Ti2ReFe (Fm-3m) | DFT-r2SCAN | formation enthalpy -0.30 eV atom⁻¹
TlLuSe2 (R-3m), start: r²SCAN | G₀W₀@r2SCAN | G0W0-corrected r2SCAN minimum direct band gap 2.95 eV | energy difference between the lowest direct and fundamental quasiparticle gaps (G₀W₀, r²SCAN starting point) 1.07 eV
CeBe4N4 (I4/m) | DFT-PBE | computed minimum direct band gap 1.05 eV
tetragonal Cu<sub>2</sub>La<sub>2</sub>O<sub>5</sub> (P4/mmm) | DFT-r2SCAN | formation enthalpy -2.30 eV atom⁻¹
MnWN2 (Pbcm) | DFT-r2SCAN | max. atomic moment 3.85 μB | magnetization 0.00 T | E(lowest non-FM order) − E(FM) -293 meV per magnetic atom
rhombohedral FeI<sub>3</sub>O<sub>9</sub> (R-3) | r2SCAN+rVV10 | cell volume per atom 13.9 Å^3/atom
hexagonal BaCl<sub>2</sub> (P-62m) | r2SCAN0 | computed electronic band gap 6.89 eV
KBa2NbO5 (C2) | DFT-r2SCAN | density ρ 5.00 g/cm^3 | cohesive energy 5.71 eV atom⁻¹
hexagonal ErPdZn (P-62m) | DFT-PBE (remark: 4f moments left out) | net magnetic moment μ 0.00 μB per atom
ScGaCl2F4 (P1), no spin | r2SCAN+U | density ρ 3.23 g/cm^3
cubic CoCu<sub>2</sub>Sn (Fm-3m) | DFT-PBEsol | density ρ 9.50 g/cm^3 | electronic density of states at the Fermi level N(E<sub>F</sub>) 0.66 per eV per atom
hexagonal GdHg<sub>3</sub> (P6<sub>3</sub>/mmc) | DFT-r2SCAN | density ρ 13.22 g/cm^3 | decomposition energy ΔE<sub>d</sub> (compound minus competing phases) -44 meV per atom | cohesive energy 1.76 eV atom⁻¹ | electronic density of states at the Fermi level N(E<sub>F</sub>) 0.48 per eV per atom
tetragonal AuCl<sub>3</sub>Cs (P4/mbm), without spin polarization | r2SCAN+rVV10 | density ρ 4.34 g/cm^3 | cohesive energy 2.94 eV atom⁻¹
monoclinic SSe<sub>2</sub>Zr (P2<sub>1</sub>/m) | r2SCAN+rVV10 | density ρ 5.13 g/cm^3 | decomposition energy ΔE<sub>d</sub> (compound minus competing phases) -22 meV per atom | cohesive energy 4.95 eV atom⁻¹
tetragonal LiMg<sub>3</sub>Pt<sub>2</sub>Sc<sub>2</sub> (P-4m2) | DFT-r2SCAN | cell volume per atom 17.7 Å^3/atom
AlO(OH) (Fdd2) | DFT-r2SCAN | density ρ 3.58 g/cm^3 | decomposition energy ΔE<sub>d</sub> (compound minus competing phases) 37 meV per atom | cohesive energy 5.36 eV atom⁻¹; vs experiment: AlO(OH) (diaspore, Pnma): density 3.4 g/cm³ (specific gravity)